Simulation summary

Q: What does r²SCAN give for hexagonal YAuZn4 (P-6m2)?
A: The nearest neighbours (Zn–Zn) is 2.59 Å, the nearest neighbours (Au–Zn) is 2.65 Å and the nearest neighbours (Y–Au) is 3.04 Å.

Task: estimate the r²SCAN result for hexagonal Y2Sc6Zr (P6/mmm).
Answer: nearest neighbours (Sc–Sc) 2.96 Å, nearest neighbours (Y–Y) 3.25 Å and nearest neighbours (Zr–Zr) 3.25 Å

Task: estimate the r²SCAN result for tetragonal Hf2ZrAu (P4/mmm).
Answer: nearest neighbours (Hf–Au) 2.96 Å and nearest neighbours (Hf–Zr) 3.14 Å

Task: estimate the r²SCAN result for MoPt2-type CrNi2.
Answer: nearest neighbours (Cr–Ni) 2.47 Å

Q: What does r²SCAN give for orthorhombic Sc3AlO (Cmmm)?
A: The nearest neighbours (Sc–O) is 2.14 Å and the nearest neighbours (Sc–Al) is 3.07 Å.

Q: What does r²SCAN give for monoclinic K3VO2(SO4)2 (P21)?
A: The nearest neighbours (S–O) is 1.45 Å, the nearest neighbours (V–O) is 1.62 Å and the nearest neighbours (K–O) is 2.69 Å.

Q: What does r²SCAN give for MoCr3 (Fm-3m)?
A: The nearest neighbours (Cr–Cr) is 2.60 Å and the nearest neighbours (Mo–Cr) is 2.60 Å.

Q: What does r²SCAN give for monoclinic Cs2KPbF8 (P2/m)?
A: The nearest neighbours (F–F) is 1.96 Å, the nearest neighbours (Pb–F) is 2.07 Å, the nearest neighbours (K–F) is 2.65 Å and the nearest neighbours (Cs–F) is 2.89 Å.

Task: estimate the r²SCAN+rVV10 result for monoclinic KBN2H6 (P21).
Answer: nearest neighbours (N–H) 1.02 Å, nearest neighbours (B–H) 1.23 Å and nearest neighbours (K–H) 2.71 Å

Task: estimate the r²SCAN result for monoclinic alite (Ca3SiO5) (Cm).
Answer: nearest neighbours (Si–O) 1.62 Å and nearest neighbours (Ca–O) 2.23 Å

Task: estimate the r²SCAN+U result for trigonal HoFeTeO6 (P-31c).
Answer: nearest neighbours (Te–O) 1.92 Å, nearest neighbours (Fe–O) 2.02 Å and nearest neighbours (Ho–O) 2.28 Å

Q: What does r²SCAN give for ScRu5Ga6 (Immm)?
A: The nearest neighbours (Ru–Ga) is 2.54 Å and the nearest neighbours (Sc–Ga) is 2.75 Å.

Q: What does r²SCAN give for VW8 (I4/mmm)?
A: The nearest neighbours (V–W) is 2.71 Å and the nearest neighbours (W–W) is 2.72 Å.

Q: What does r²SCAN give for Cu7Ag (Pmmm)?
A: The nearest neighbours (Cu–Cu) is 2.48 Å and the nearest neighbours (Cu–Ag) is 2.61 Å.

Q: What does r²SCAN give for cubic Ca2AgGe (Fm-3m)?
A: The nearest neighbours (Ca–Ag) is 3.15 Å and the nearest neighbours (Ca–Ge) is 3.15 Å.

Q: What does r²SCAN give for tetragonal Sc5RuZn4 (P4/mmm)?
A: The nearest neighbours (Sc–Ru) is 2.78 Å and the nearest neighbours (Sc–Zn) is 2.87 Å.

Q: What does r²SCAN+rVV10 give for triclinic PtS6Cl2 (P-1)?
A: The nearest neighbours (S–S) is 2.04 Å, the nearest neighbours (Pt–S) is 2.27 Å and the nearest neighbours (Pt–Cl) is 2.31 Å.

Task: estimate the r²SCAN result for orthorhombic TaW3Mo8 (Cmmm).
Answer: nearest neighbours (Mo–Mo) 2.72 Å, nearest neighbours (W–Mo) 2.72 Å and nearest neighbours (Ta–Mo) 2.76 Å

Task: estimate the r²SCAN+rVV10 result for rhombohedral Na3La3SnS8 (R-3m).
Answer: nearest neighbours (Sn–S) 2.61 Å, nearest neighbours (La–S) 2.85 Å and nearest neighbours (Na–S) 2.90 Å

Task: estimate the r²SCAN+rVV10 result for rhombohedral Li4Y3PaTe8 (R-3m).
Answer: nearest neighbours (Li–Te) 3.00 Å, nearest neighbours (Y–Te) 3.08 Å and nearest neighbours (Pa–Te) 3.11 Å

Task: estimate the r²SCAN+U result for tetragonal Mg30NiAlO32 (P4/mmm).
Answer: nearest neighbours (Al–O) 1.82 Å, nearest neighbours (Mg–O) 2.05 Å and nearest neighbours (Ni–O) 2.14 Å

Q: What does r²SCAN+rVV10 give for monoclinic K3CrS3 (C2/m)?
A: The nearest neighbours (Cr–S) is 2.25 Å and the nearest neighbours (K–S) is 3.01 Å.

Task: estimate the r²SCAN result for orthorhombic KLiBaH4 (Cmcm).
Answer: nearest neighbours (Li–H) 2.00 Å, nearest neighbours (Ba–H) 2.68 Å and nearest neighbours (K–H) 2.81 Å

Task: estimate the r²SCAN result for cubic Cr3Zn2N (P4132).
Answer: nearest neighbours (Cr–N) 2.06 Å and nearest neighbours (Zn–Zn) 2.44 Å